Calculated properties

r2SCAN on HSE06 geometries predicts that Rh in an interstitial position in wurtzite GaN (P6_3mc) (charge +1, spin 1, about C3v symmetry, nucleus: Ga with 4 N at 1.94 to 1.96 Å, 3.95 Å from the atom with the most spin, mean of 3 alike) (remark: the isotropic part lacks core polarization; in a test radical the isotropic part was over 25% off the all-electron value) has an A_iso(⁶⁹Ga) of 26.1 MHz and a Ga-69 dipolar hyperfine constant A_dip (A∥ = A_iso + 2A_dip) of 2.42 MHz.
HSE06 hybrid DFT gives Li substituting for Ga adjacent to S substituting for O in β-Ga2O3 (C2/m) (charge -1, spin 1/2, on the Ga site with 4 O at a mean 1.84 Å and the O site with 3 Ga at a mean 1.91 Å, about Cs symmetry, nucleus: Ga with 4 O at 1.79 to 1.88 Å, 3.36 Å from the atom with the most spin, mean of 2 alike) (remark: this charge is never the stable one; the isotropic part lacks core polarization) an A_iso(⁶⁹Ga) of -9.65 MHz and a Ga-69 dipolar hyperfine constant A_dip (A∥ = A_iso + 2A_dip) of 0.30 MHz.